Al₇Ba₂Ir₂Tl (space group P2/m) by r2SCAN+D3(BJ) (remark: doubtful) → DOS within ~0.4 eV of EF 0.312 states/eV per atom
CoRu₂W (space group Pmm2) by SevenNet-l3i5 (machine-learned potential) (remark: without LO-TO splitting) → highest phonon wavenumber at q = 0 (without LO–TO splitting) 233 cm⁻¹
CsNa2Bi (space group R-3m) by PBEsol → crystal density 4.121 g/cm^3, mean nearest-neighbour distance 3.340 Å, unit-cell edge length a 5.430 Å, c-axis length 18.36 Å, average Bi-site bond length (6 nearest neighbors) 3.208 Å
La3Si2 (space group P4/mbm), on the lattice of Pu3Si2 by PBEsol+SOC → DOS within ~0.2 eV of EF 1.051 states/eV per atom
Ag₃Ni₁₂Pd (space group P4/mmm) by HSE06 (remark: doubtful: the cells may be in different spin or electronic states, so their differences needn't come from the stated change) → DOS within ~0.4 eV of EF 0.389 states/eV per atom, DOS spin polarization near EF -43.47 %, largest local spin magnetic moment μ_spin 1.034 μB
Br₄Rb₂S (space group I4/mmm) by r2SCAN → mean atomic volume 37.8 Å³/atom
LaO₆Pb₂Ta (space group R3̄) by vdW-DF-C09 → mean atomic volume 15.4 Å³/atom
AgCoCuNi (space group Pmm2), uniaxial strain ε = +0.5% along [001] by PBEsol → mean atomic volume 12.3 Å³/atom